DFT results

## ordered Sn<sub>0.25</sub>Si<sub>0.25</sub>Ge<sub>0.5</sub> [No. 25], uniaxial strain ε = -2.4% along [100]
LDA results
volume per atom: 23.9 A^3/atom

## Ba<sub>2</sub>Sr<sub>2</sub>ZnCd intermetallic [No. 38]
HSE12s results
calculated band gap E<sub>g</sub>: 0.00 eV